formula; space group; functional; result
Zn2Pt8W; C2/m; r²SCAN; "average Bader charge of W 1.46 e; average Bader charge of Pt -0.36 e; average Bader charge of Zn 0.71 e"
Ca2PbFeCl8; P2/m; r2SCAN+U+rVV10; "average Bader charge of Ca 1.60 e; average Bader charge of Pb 1.36 e; average Bader charge of Fe 1.40 e; average Bader charge of Cl -0.75 e"
MnRaS3; P63/mmc; r²SCAN; "average Bader charge of Ra 1.59 e; average Bader charge of Mn 1.34 e; average Bader charge of S -0.98 e"
La3Ga3Si2; Cmcm; r²SCAN; "average Bader charge of La 1.36 e; average Bader charge of Ga -0.65 e; average Bader charge of Si -1.06 e"
Ga3RhZr3; Cmcm; r²SCAN; "average Bader charge of Zr 1.37 e; average Bader charge of Rh -1.32 e; average Bader charge of Ga -0.93 e"
AgInP2O7; P21/c; r²SCAN; "average Bader charge of Ag 0.76 e; average Bader charge of In 2.15 e; average Bader charge of P 3.88 e; average Bader charge of O -1.53 e"
Pu3NaK4O12; C2/m; r2SCAN+U; "average Bader charge of K 0.87 e; average Bader charge of Na 0.90 e; average Bader charge of Pu 2.71 e; average Bader charge of O -1.04 e"
BiYSrBaO6; F-43m; r²SCAN; "average Bader charge of Ba 1.59 e; average Bader charge of Sr 1.67 e; average Bader charge of Y 2.21 e; average Bader charge of Bi 2.65 e; average Bader charge of O -1.35 e"
CoMnAs2; P-3m1; r²SCAN; "average Bader charge of Mn 0.91 e; average Bader charge of Co 0.14 e; average Bader charge of As -0.52 e"
RuCaSr; C2/m; r2SCAN+rVV10; "average Bader charge of Sr 1.11 e; average Bader charge of Ca 0.57 e; average Bader charge of Ru -1.69 e"
α-V4As3; Cmcm; r²SCAN; "average Bader charge of V 0.98 e; average Bader charge of As -1.31 e"
MnCaSi; P4/nmm; r2SCAN+rVV10; "average Bader charge of Ca 1.35 e; average Bader charge of Mn 0.38 e; average Bader charge of Si -1.72 e"
Co9Zr2Y; R-3m; r²SCAN; "average Bader charge of Y 1.64 e; average Bader charge of Zr 1.45 e; average Bader charge of Co -0.50 e"
Ru5Nb2ZrB2; Cmmm; r²SCAN; "average Bader charge of Zr 1.70 e; average Bader charge of Nb 1.31 e; average Bader charge of Ru -0.73 e; average Bader charge of B -0.32 e"
PbCs3Ge2Br9; P-3m1; r2SCAN+rVV10; "average Bader charge of Cs 0.87 e; average Bader charge of Pb 1.16 e; average Bader charge of Ge 1.01 e; average Bader charge of Br -0.64 e"
tantalum diselenide (TaSe2); P63mc; r2SCAN+rVV10; "average Bader charge of Ta 1.72 e; average Bader charge of Se -0.86 e"